Calculations on Sn4GeTe4Se in R3m with HSE06 hybrid DFT yield an n-type Fermi surface complexity factor N<sub>v</sub>*K* from HSE06 of 3.1, a minimum eigenvalue of the electron effective mass tensor at the HSE06 level of 0.13 m_e, a maximum eigenvalue of the electron effective mass tensor at the HSE06 level of 0.20 m_e, a minimum vertical separation between the two lowest conduction bands near the CBM (HSE06) of 0.29 eV, an assured n-type complexity factor calculated with the HSE06 hybrid functional of 3.1 and an assured HSE06 electron DOS effective mass of 0.37 m_e.
With HSE06 hybrid DFT, we obtain for MgZnS2 in P-4m2 an n-type Fermi surface complexity factor N<sub>v</sub>*K* from HSE06 of 1, a minimum eigenvalue of the electron effective mass tensor at the HSE06 level of 0.24 m_e, a maximum eigenvalue of the electron effective mass tensor at the HSE06 level of 0.25 m_e, a minimum vertical separation between the two lowest conduction bands near the CBM (HSE06) of 0.70 eV, an assured n-type complexity factor calculated with the HSE06 hybrid functional of 1 and an assured HSE06 electron DOS effective mass of 0.23 m_e.
With HSE06 hybrid DFT, we obtain for monoclinic AsBe<sub>2</sub>P<sub>3</sub>Si<sub>2</sub> in C2 an n-type Fermi surface complexity factor N<sub>v</sub>*K* from HSE06 of 1, a minimum eigenvalue of the electron effective mass tensor at the HSE06 level of 0.25 m_e, a maximum eigenvalue of the electron effective mass tensor at the HSE06 level of 0.54 m_e, a minimum vertical separation between the two lowest conduction bands near the CBM (HSE06) of 0.22 eV, an assured n-type complexity factor calculated with the HSE06 hybrid functional of 1 and an assured HSE06 electron DOS effective mass of 0.38 m_e.
Calculations on monoclinic CaGa<sub>4</sub>O<sub>7</sub> in C2/c with HSE06 hybrid DFT yield an n-type Fermi surface complexity factor N<sub>v</sub>*K* from HSE06 of 1, a minimum eigenvalue of the electron effective mass tensor at the HSE06 level of 0.37 m_e, a maximum eigenvalue of the electron effective mass tensor at the HSE06 level of 0.39 m_e, a minimum vertical separation between the two lowest conduction bands near the CBM (HSE06) of 2.84 eV, an assured n-type complexity factor calculated with the HSE06 hybrid functional of 1 and an assured HSE06 electron DOS effective mass of 0.38 m_e.
With HSE06 hybrid DFT, we obtain for orthorhombic barium digermanide an n-type Fermi surface complexity factor N<sub>v</sub>*K* from HSE06 of 2.4, a minimum eigenvalue of the electron effective mass tensor at the HSE06 level of 0.31 m_e, a maximum eigenvalue of the electron effective mass tensor at the HSE06 level of 0.74 m_e, a minimum vertical separation between the two lowest conduction bands near the CBM (HSE06) of 0.00 eV, an assured n-type complexity factor calculated with the HSE06 hybrid functional of 2.4 and an assured HSE06 electron DOS effective mass of 0.78 m_e.
Calculations on In5P3S3 in Cm with HSE06 hybrid DFT yield an n-type Fermi surface complexity factor N<sub>v</sub>*K* from HSE06 of 0.9, a minimum eigenvalue of the electron effective mass tensor at the HSE06 level of 0.15 m_e, a maximum eigenvalue of the electron effective mass tensor at the HSE06 level of 0.18 m_e, a minimum vertical separation between the two lowest conduction bands near the CBM (HSE06) of 0.87 eV, an assured n-type complexity factor calculated with the HSE06 hybrid functional of 0.9 and an assured HSE06 electron DOS effective mass of 0.16 m_e.
With HSE06 hybrid DFT, we obtain for orthorhombic BiGaO<sub>3</sub> in Pcca an n-type Fermi surface complexity factor N<sub>v</sub>*K* from HSE06 of 1, a minimum eigenvalue of the electron effective mass tensor at the HSE06 level of 0.36 m_e, a maximum eigenvalue of the electron effective mass tensor at the HSE06 level of 0.43 m_e, a minimum vertical separation between the two lowest conduction bands near the CBM (HSE06) of 1.45 eV, an assured n-type complexity factor calculated with the HSE06 hybrid functional of 1 and an assured HSE06 electron DOS effective mass of 0.39 m_e.
With HSE06 hybrid DFT, we obtain for tetragonal MgSe<sub>5</sub>Zn<sub>4</sub> in I-4 an n-type Fermi surface complexity factor N<sub>v</sub>*K* from HSE06 of 1, a minimum eigenvalue of the electron effective mass tensor at the HSE06 level of 0.16 m_e, a maximum eigenvalue of the electron effective mass tensor at the HSE06 level of 0.16 m_e, a minimum vertical separation between the two lowest conduction bands near the CBM (HSE06) of 2.89 eV, an assured n-type complexity factor calculated with the HSE06 hybrid functional of 1 and an assured HSE06 electron DOS effective mass of 0.15 m_e.
Calculations on monoclinic Ba<sub>2</sub>CaP<sub>2</sub> in P2<sub>1</sub>/c with HSE06 hybrid DFT yield an n-type Fermi surface complexity factor N<sub>v</sub>*K* from HSE06 of 2.2, a minimum eigenvalue of the electron effective mass tensor at the HSE06 level of 0.55 m_e, a maximum eigenvalue of the electron effective mass tensor at the HSE06 level of 2.83 m_e, a minimum vertical separation between the two lowest conduction bands near the CBM (HSE06) of 0.15 eV, an assured n-type complexity factor calculated with the HSE06 hybrid functional of 2.2 and an assured HSE06 electron DOS effective mass of 1.96 m_e.